Compound & Functional & Remark & Enthalpy of reaction at 298 K [kJ mol⁻¹] \\
\hline
gas-phase oxidative-addition pathway from RhCl(PF3) + SiH2Cl2 to RhH(SiHCl2)Cl(PF3) & PBE0-D3(BJ)//ωB97X-D3(BJ) & the same calculation in ωB97M-V missed its lab check on transition metals' reaction enthalpies & -193.5 \\